First-principles data

According to DD-PBE0 on HSE06 geometries, a Sn(Y) center in cubic yttrium(III) oxide [Ia-3] (charge 0, spin 1/2, on the Y site with 6 O at a mean 2.28 Å, about S6 symmetry, nucleus: Y with 6 O at 2.25 to 2.33 Å, 3.51 Å from the atom with the most spin, mean of 6 alike) (remark: this charge is never the stable one; the isotropic part lacks core polarization) has an A_iso(⁸⁹Y) of -2.70 MHz and an Y-89 axial HFCC b (A∥ = a_iso + 2b) of -0.10 MHz.